Simulation summary

r²SCAN predicts that TiNiIrZn in I-4m2 has a phonon energy at 50% accumulation of the 77 K electrical resistivity of 12 meV. r²SCAN gives tetragonal germanium monophosphide in I4mm a phonon energy at 50% accumulation of the 77 K electrical resistivity of 18 meV. r²SCAN gives Li4Ba in P63/mmc a phonon energy at 50% accumulation of the 77 K electrical resistivity of 6.5 meV. r²SCAN gives BaMg2Si2 in I4/mmm a phonon energy at 50% accumulation of the 77 K electrical resistivity of 17 meV.